{"compound": "Ti3W5", "space_group": "Im-3m", "method": "OFR2", "average volume per atom [A^3/atom]": 15.6}
{"compound": "InB4N5", "space_group": "#44", "method": "PET-OMat-S (machine-learned potential)", "average volume per atom [A^3/atom]": 7.5}
{"compound": "Zn2HgCd5S8", "space_group": "#156", "method": "r2SCAN meta-GGA", "average volume per atom [A^3/atom]": 24.0}
{"compound": "Cs2BaSrCl6", "space_group": "P4/m", "method": "HSE06 hybrid DFT", "average volume per atom [A^3/atom]": 38.4}